When ZnSe [P42/mnm] is calculated with r2SCAN, the incompressibility is 58 GPa. In experiments on ZnSe (zincblende, F-43m), the bulk modulus is 62 GPa (ultrasonic).
When InO [Pbca] is calculated with HSE06, the calculated band gap is 1.82 eV.
We ran HSE06 on GaN₃ [P-43m] and found that its calculated band gap is 4.42 eV.
When Y3PN4 [R3m] is calculated with r2SCAN, the modulus of rigidity (G) is 87 GPa and the Young's modulus E is 218 GPa.
We ran LDA on Zr₄Ti₅As₂ [Pbam] and found that its net magnetic moment μ is 0.00 μB/atom.
When WC-type HfS is calculated with Boltzmann transport at a constant relaxation time (r²SCAN's bands fitted to HSE06's, with spin-orbit coupling), the maximum n-type power factor at 300 K (τ = 10 fs) is 17.3 μW/(cm K²), the n-type PF_max (best axis, 300 K, τ = 10 fs) is 18.2 μW/(cm K²), the Seebeck coefficient S at 300 K and zero doping is 38 uV/K, the conductivity effective mass at an electron concentration of 10²⁰ cm⁻³ and 300 K is 0.69 m_0, the S (n-type, 10²⁰ cm⁻³, 300 K, constant τ) is -96 uV/K and the hole conductivity effective mass m*c (p = 10²⁰ cm⁻³, T = 300 K) is 0.17 m_0.
When PdHgAs(114) [I4/mmm] is calculated with PBEsol, the surface energy per unit area is 0.72 J m-2.
We ran HSE06+D3 on AlS [P6₃/mmc] and found that its calculated direct gap Eg^dir is 3.11 eV, its mass per unit volume is 2.35 g cm⁻³ and its energy relative to competing phases is 77 meV atom⁻¹.